Calculated properties

## a-La2Si2O7, reaction La-O + HF → La-F + H-O of one molecule with one La-O bond, at one 2.46 Å bond picked as typical, with the attacked La bonded to 6 O, and the leaving O to 1 Si and 2 La at angles of 120° and 132° to the bond, in the product
r²SCAN+rVV10 results
remark: a learned potential made the glass; other bonds change too; the molecule falls apart with no barrier
internuclear distance r between the attacked lanthanum and the leaving oxygen: 3.00 angstrom
interatomic distance from the attacked La center to the F of the reacting molecule: 2.51 angstrom
interatomic distance between the reacting molecule's F and the migrating H: 1.30 angstrom
distance between the leaving-group oxygen and the transferring hydrogen: 1.03 angstrom

## a-LaAlO3, reaction La-O + NH3 → La-NH2 + H-O of one molecule with one La-O bond, at one 2.33 Å bond picked as typical, with the attacked La bonded to 7 O, and the leaving O to 1 Al and 2 La at angles of 98° and 131° to the bond, in the product
r²SCAN+rVV10 results
remark: a learned potential made the glass; other bonds change too
internuclear distance r between the attacked lanthanum and the leaving oxygen: 3.47 angstrom
interatomic distance from the attacked La center to the N of the reacting molecule: 2.61 angstrom
interatomic distance between the reacting molecule's N and the migrating H: 2.57 angstrom
distance between the leaving-group oxygen and the transferring hydrogen: 0.98 angstrom